DFT results

Q: What does MS-PBEl give for the (110) surface plane of AlCo2Ir (P4/mmm) (9.2-Å-thick slab)?
A: The magnetic moment per atom is 0.93 μ_B/atom.

Task: estimate the vdW-DF-C09 result for neutral Ag_Ni in AgNi4Zr (F-43m) (24-atom simulation cell).
Answer: DOS near E_F (about ±0.4 eV) 0.708 states/eV per atom

Q: What does MS1 give for ZnCa4O5 (I4) (remark: doubtful: it includes the strain energy of another functional's geometry)?
A: The formation energy is -2.66 eV/atom.

Q: What does PET-OMAD-S (machine-learned potential) give for a neutral In vacancy (site 1 of 2) in Zr4AuIn3 (P4/mmm) (32-atom cell, from the pure elements)?
A: The formation energy is 2.48 eV.

Q: What does DFT-LDA give for IrRuW2 (C2/m) (remark: doubtful: it includes the strain energy of another functional's geometry)?
A: The energy of mixing ΔE_mix (reference states: WIr and WRu, both in space group Pmma) is -7.629 meV atom⁻¹.

Q: What does r2SCAN+SOC give for the (110) surface of Zr3Ti2Ag (P4/mmm) (8.7 Å film)?
A: The γ_surf is 1.66 J/m^2.

Task: estimate the PBEsol+DMFT result for neutral In_Nb (site 2 of 2) in InNiNb4C2 (P-6m2) (32-atom simulation cell).
Answer: maximum dynamically screened moment of a d shell in the paramagnetic state 0.114 μB and largest equal-time local magnetic moment of any d shell 1.704 μB

Task: estimate the r²SCAN result for the (001) surface of GeO2 (C2/m) (15.1 Å film).
Answer: γ_surf 0.71 J/m^2

Task: estimate the HSE result for the (100) surface plane of AlZnNi4 (C2/m) (15.3-Å-thick slab) (remark: doubtful: it includes the strain energy of another functional's geometry).
Answer: γ_surf 2.03 J/m^2

Task: estimate the r2SCAN+SOC result for Hf_Sc in Sn2Cu5Sc (P4/mmm) (site fraction 1/4).
Answer: substitutional energy 0.60 eV

Q: What does GGA-PBEsol give for Cd_Au in AuVTi2 (P4/mmm) (site fraction 1/8)?
A: The substitutional energy is 1.12 eV.

Q: What does rVV10 give for a 2D sheet of NiTaTe2 (Pmna) (layer count 2)?
A: The energy of cleavage is 0.49 J/m^2.

Task: estimate the GGA-PBEsol result for Sn2AgRh2 (P4/mbm).
Answer: C33 214.4 GPa, C44 64.51 GPa, isotropic Poisson ratio (VRH) 0.350, isotropic aggregate V_P 4.622 km/s, v_t (polycrystal) 2.220 km/s and θ_D^el 287.3 K

Task: estimate the GGA-PBEsol result for neutral V_Ru (12-fold site) in Ru7Zr4Ge6 (Im-3m) (34-atom simulation cell).
Answer: DOS near E_F (about ±0.4 eV) 0.591 states/eV per atom

Task: estimate the HSE result for LaPu2B6C3 (R-3m) (remark: not the ground state).
Answer: magnetic moment per atom 0.80 μ_B/atom

Task: estimate the GGA-PBEsol result for a neutral Co vacancy (site 1 of 3) in YCo3 (C2/m) (36-atom cell).
Answer: avg. 1NN radial relaxation around the defect (+ outward, − inward) 0.047 Å and largest host-atom relaxation distance 0.082 Å

Task: estimate the r2SCAN+rVV10 result for the (10-10) surface plane of Sn3Pb3S2Se4 (P-3m1) (3.6-Å-thick slab).
Answer: electron affinity (EA) 3.83 eV

Task: estimate the HSE result for a neutral Cd vacancy (site 2 of 5) in Cd5ZnS3Se3 (Cm) (24-atom cell, from the pure elements) (remark: doubtful: it includes the strain energy of another functional's geometry).
Answer: formation energy 4.30 eV

Q: What does r2SCAN+D3(BJ)-ATM+SOC give for ScI3 (R-3)?
A: The formation energy is -1.71 eV/atom.
Experimentally, it has a formation enthalpy of -552 kJ/mol (FeCl3 type, 298 K).

Task: estimate the r²SCAN result for Ru substituting for Si in CdI2-type SiS2 (P-3m1) (1 in 9).
Answer: net spin magnetisation per cell 2 μB and largest on-site spin moment 1.158 μB

Task: estimate the rVV10 result for neutral Te_S (site 1 of 5) in ordered Hf0.75Zr0.25S1.25Te0.75 (P3m1) (vs. pure elements, 48 atoms/cell).
Answer: formation energy 1.51 eV

Task: estimate the r²SCAN result for Pt4Co2CuFe2 (C2/m).
Answer: ρ 14.76 g/cm³, mean nearest-neighbour distance 2.580 Å, cell parameter a 8.382 Å, length of lattice vector b 3.835 Å, cell parameter along the c axis 7.890 Å and angle between the a and c axes of the conventional cell 107.8 deg

Q: What does PET-OMat-S (machine-learned potential) give for Hg_In in Bi5InLa2 (Cmmm) (site fraction 1/4)?
A: The substitutional energy is 0.05 eV.

Q: What does rVV10 give for a 2D sheet of SnWS2Se2 (Cm) (layer count 2) (remark: doubtful)?
A: The workfunction is 5.74 eV.